According to r2SCAN meta-GGA, a Zn atom (neighbours O at 1.98, 1.98, 2.02 and 2.05 Å; nearest metal Ga at 2.98 Å; 2.67 Å from the defect) at an O vacancy (charge +2; the missing O was bonded to 1 In, 1 Ga and 1 Zn; nearest metals Ga at 2.3 Å, In at 2.5 Å, Zn at 2.7 Å, Ga at 2.7 Å and Ga at 3.2 Å) in amorphous form of InGaZnO4 (remark: such values missed their lab check; a learned potential made the glass) has a quadrupole coupling C_Q of ⁶⁷Zn of 48.5 MHz and a field-gradient asymmetry η of 0.15.